Task: estimate the r²SCAN result for the P(Si)-Si(i) associate in diamond cubic Si (remark: P_Si–Si_i(+1) has rearranged away from the named sites; P_Si–Si_i(0) has rearranged away from the named sites).
Answer: E(0/+1) - E_VBM 0.30 eV